{"compound": "La2Rh6P", "space_group": "Fm-3m, no. 225", "system": "(331)-oriented surface", "method": "r2SCAN meta-GGA", "surface formation energy [J/m²]": 1.7}
{"compound": "TiGeSb", "space_group": "P4/nmm", "system": "(112) surface", "method": "r2SCAN meta-GGA", "surface formation energy [J/m²]": 1.2}
{"compound": "tungsten digermanide", "space_group": "P6_222, no. 180", "system": "(10-11)-oriented surface", "method": "r2SCAN meta-GGA", "surface formation energy [J/m²]": 1.1}
{"compound": "YZrBi", "space_group": "I4/mmm, no. 139", "system": "(001)-oriented surface", "method": "r²SCAN+rVV10", "surface formation energy [J/m²]": 1.0}
{"compound": "Ti3W13", "space_group": "Pm-3m", "system": "(211) surface", "method": "r2SCAN meta-GGA", "surface formation energy [J/m²]": 3.5}
{"compound": "α-Zr", "space_group": "P63/mmc", "system": "(11-23) surface", "method": "r²SCAN+rVV10", "surface formation energy [J/m²]": 2.1, "expt.": "Zr (α (hcp), P63/mmc): mean surface energy 1.9 J/m²"}
{"compound": "Rb16PbHg7F32", "space_group": "P4/mmm, no. 123", "system": "(001)-oriented surface", "method": "r2SCAN meta-GGA", "remark": "perhaps lowered by a distortion", "surface formation energy [J/m²]": 0.2}
{"compound": "indium triphosphide", "space_group": "R-3m, no. 166", "system": "(0001)-oriented surface", "method": "RPBE", "surface formation energy [J/m²]": 0.2}
{"compound": "CdIn2GeAs4", "space_group": "I-4, no. 82", "system": "(102)-oriented surface", "method": "r2SCAN meta-GGA", "surface formation energy [J/m²]": 0.6}
{"compound": "Hf2NbMn8Al", "space_group": "P3m1, no. 156", "system": "(11-20)-oriented surface", "method": "r2SCAN meta-GGA", "surface formation energy [J/m²]": 2.0}
{"compound": "KTlGeTe5", "space_group": "I4/mcm", "system": "(112) surface", "method": "r²SCAN+rVV10", "surface formation energy [J/m²]": 0.4}
{"compound": "Ti3B2", "space_group": "P4/mbm, no. 127", "system": "(101)-oriented surface", "method": "r2SCAN meta-GGA", "surface formation energy [J/m²]": 2.7}
{"compound": "PrTa3O9", "space_group": "P21/m", "system": "(102) surface", "method": "r2SCAN meta-GGA", "surface formation energy [J/m²]": 1.1}
{"compound": "NbWO5", "space_group": "C2/c, no. 15", "system": "(11-2)-oriented surface", "method": "r2SCAN meta-GGA", "surface formation energy [J/m²]": 0.6}
{"compound": "TaGeSi", "space_group": "P3_212, no. 153", "system": "(2-1-11)-oriented surface", "method": "r2SCAN meta-GGA", "surface formation energy [J/m²]": 1.8}
{"compound": "WMo2O6", "space_group": "P4_2/mnm, no. 136", "system": "(111)-oriented surface", "method": "r²SCAN+U+rVV10", "surface formation energy [J/m²]": 1.8}
{"compound": "Hf2Ir", "space_group": "Fd-3m, no. 227", "system": "(110)-oriented surface", "method": "r2SCAN meta-GGA", "remark": "perhaps lowered by a distortion", "surface formation energy [J/m²]": 2.1}
{"compound": "CaGdPt4", "space_group": "F-43m", "system": "(331) surface", "method": "r2SCAN meta-GGA", "surface formation energy [J/m²]": 1.5}
{"compound": "ordered MgSnAs0.5P1.5", "space_group": "C2, no. 5", "system": "(11-1)-oriented surface", "method": "r²SCAN+rVV10", "surface formation energy [J/m²]": 0.9}
{"compound": "Ga8BiAs7", "space_group": "F-43m, no. 216", "system": "(111)-oriented surface", "method": "r²SCAN+rVV10", "remark": "may be polar", "surface formation energy [J/m²]": 1.0}
{"compound": "Na2Ti2Sb2O", "space_group": "I4/mmm, no. 139", "system": "(001)-oriented surface", "method": "r2SCAN meta-GGA", "surface formation energy [J/m²]": 0.2}
{"compound": "Lu2FeAl3", "space_group": "R-3m, no. 166", "system": "(10-11)-oriented surface", "method": "r2SCAN meta-GGA", "surface formation energy [J/m²]": 1.6}
{"compound": "Be2SnGeP4", "space_group": "I-4", "system": "(001) surface", "method": "r²SCAN+rVV10", "remark": "may be polar", "surface formation energy [J/m²]": 1.3}
{"compound": "V20GaSi4C7", "space_group": "Cmm2, no. 35", "system": "(021)-oriented surface", "method": "r2SCAN meta-GGA", "surface formation energy [J/m²]": 2.8}